At the r²SCAN+rVV10 level, a surface Ru atom (bonded to 9 Ru, and to N of the adsorbate; 0.1 Å above the adsorbate-free surface's top heavy atom; one of 2 alike) beside the adsorbed product of the step SiMe3(NMe2) → SiMe3* + NMe2* on clean Ru(0001) (adsorption density 0.99 nm⁻²) (remark: the product may have lower forms) shows a smallest bonded Ru–Ru distance of 2.60 Å, a longest Ru–Ru bond length of 2.75 Å and a surface–adsorbate Ru–N bond length of 2.13 Å.